Computed values

Compound; Symmetry; Case; Method; Remark; Result
GaZn₄Li₇N₆; C222, no. 21; vacant N site; a hydrogen-like model (on r²SCAN's band mass); a hydrogen-like estimate; defect's donor level by HSE06, below the conduction-band bottom 0.02 eV
Zn₂SiS₄; C2, no. 5; -; r²SCAN; -; bulk modulus 47 GPa